{"compound": "CoPdZn6", "space_group": "P4/mmm", "system": "neutral Pd monovacancy, vs. pure elements, 32 atoms/cell", "method": "r2SCAN", "energy of formation [eV]": 1.6}